VAs₂O₆ (P1, No. 1) / r2SCAN+U / net spin moment 0.19 μB/atom
NiCoIr₂O₆ (R3, No. 146) / r2SCAN+U / net spin moment 0.30 μB/atom
W₂Te₃ (P3̄1c, No. 163) / r2SCAN+rVV10 / net spin moment 0.00 μB/atom
YBi₂SbTe₆ (P2₁/c, No. 14) / r2SCAN+rVV10 / net spin moment 0.00 μB/atom
BaYNiO₄ (Pmmm, No. 47) / r2SCAN+U (remark: the magnetic order is undecided) / net spin moment 0.14 μB/atom
CaMnFeNbN₄ (P4̄2₁m, No. 113) / r2SCAN / net spin moment 0.00 μB/atom
SrIrO₄ (P2₁/c, No. 14) / r2SCAN / net spin moment 0.00 μB/atom
TiGe₅ (Pmma, No. 51) / r2SCAN / net spin moment 0.00 μB/atom
PtHfIrO6 (Pmn21) / r2SCAN+rVV10 (remark: the magnetic order is undecided) / net spin moment 0.02 μB/atom
Y2CuFeO5 (Pmn21) / HSE06 / net spin moment 0.00 μB/atom
Rb₅ZnGeBr₃ (P2₁/m, No. 11) / r2SCAN / net spin moment 0.00 μB/atom
NiPd (P-6m2) / r2SCAN / net spin moment 0.58 μB/atom
Nb₂MoTe₄ (P6₃/m, No. 176) / r2SCAN+rVV10 / net spin moment 0.00 μB/atom
NiMoN₂ (R3m, No. 160) / r2SCAN / net spin moment 0.00 μB/atom
TiTaBi₂ (Cmce, No. 64) / r2SCAN+rVV10 / net spin moment 0.00 μB/atom
CaAlGe₃ (R3m, No. 160) / r2SCAN / net spin moment 0.00 μB/atom